crystal, case, method, remark, result
"Ga vacancy near the Si₃N₄/Al₀.₂₅Ga₀.₇₅N interface, polar faces", "in Al₀.₂₅Ga₀.₇₅N, 3.9 Å from interface 2 (Al₀.₂₅Ga₀.₇₅N (000-1), N face, against Si₃N₄), 4 N neighbours", DFT (r2SCAN), one site in one model; a metastable level in HSE06; the defect moves or rebonds away from this site; the same calculation in HSE06 missed its lab check, Fermi level position above the Al₀.₂₅Ga₀.₇₅N VBM where the stable charge state changes between +3 and +2 0.60 eV
amorphous SiO2 with 4.1 OH per nm², "band of the antisymmetric C-H stretch of CH3 bonded to C (2 modes per cell) at the reacting site before the step O-H* + O-Si(nPr)Cl2* → (O)2Si(nPr)Cl* + HCl (earlier: Si(nPr)Cl3 binds at O-H and loses Cl as HCl), 1.5 nm² cell", rev-vdW-DF2, "such values missed their lab check in r2SCAN+rVV10; one small patch, and a learned potential made the glass", intensity-weighted ⟨ν̃_harm⟩ 3012 cm-1
a P vacancy near the interface of HfO2 on In-terminated InP(001), "4.9 Å into the InP from interface 2, the lower cation-terminated (001) face of InP against HfO2, at a site bonded to 4 In", DFT (r2SCAN), one site in one model; a metastable level in HSE06; the same calculation in HSE06 missed its lab check, Fermi level position above the InP VBM where the stable charge state changes between +1 and 0 0.71 eV; Fermi level position above the InP VBM where the stable charge state changes between 0 and -1 0.46 eV
non-crystalline In₂O₃, "In atom (bonded to 5 O; to 6 O without the defect; 2.55 Å from the defect) at an O vacancy (charge 0; the missing O was bonded to 3 In; nearest metals In at 1.8 Å, In at 2.0 Å, In at 2.6 Å, In at 3.5 Å and In at 3.8 Å)", DFT (r2SCAN), "such values missed their lab check, which had only other elements; a learned potential made the glass; the structure isn't a minimum in HSE06", ¹¹⁵In C_Q 279 MHz; quadrupolar asymmetry parameter η_Q 0.72